Computed values

La2Pd4Ga3 [Cmce], (010) surface by r²SCAN -> surface energy γ 1.07 J/m2
BaCu4S4 [I4/m], (100) surface by r²SCAN -> surface energy γ 0.48 J/m2
(0001) AuBi₂ surface [P3̄m1, #164] by r²SCAN+D4 -> surface energy γ 0.44 J/m2
(231) Co₄Ir surface [I4/m, #87] by r²SCAN -> surface energy γ 2.41 J/m2
(011) Ni₃PdSi₄ surface [P2₁/m, #11], spin polarisation off by r²SCAN -> surface energy γ 1.71 J/m2
(011̄1) ScNi₂In₂ surface [P3̄m1, #164], spin polarisation off by r²SCAN -> surface energy γ 1.45 J/m2
(110) Ga₃SiCN₃ surface [Pmn2₁, #31] by r²SCAN -> surface energy γ 2.10 J/m2
(100) CuGeAsTe surface [Pca2₁, #29] by r²SCAN+rVV10 -> surface energy γ 0.54 J/m2
(010) marcasite-type RuAs₂ surface by r²SCAN -> surface energy γ 1.44 J/m2
(121) MgCd₄Se₅ surface [I4̄, #82] by r²SCAN+rVV10 -> surface energy γ 0.66 J/m2
(111) Mn₅GeSi₂ surface [Amm2, #38] by r²SCAN+rVV10 -> surface energy γ 1.98 J/m2
(100) Zn₁₆Be₁₆Te₃₁S surface [Imm2, #44] by r²SCAN -> surface energy γ 0.45 J/m2
(101̄0) MgZn₄O₅ surface [P3m1, #156] by r²SCAN -> surface energy γ 1.20 J/m2
(010) Sm₃Pd₂Ge₃ surface [Cmcm, #63] by r²SCAN -> surface energy γ 0.94 J/m2
(101) SrCa₂Ti₂O₇ surface [I4/mmm, #139] by r²SCAN -> surface energy γ 1.14 J/m2
(210) AsTe surface [Fm3̄m, #225] by r²SCAN -> surface energy γ 0.25 J/m2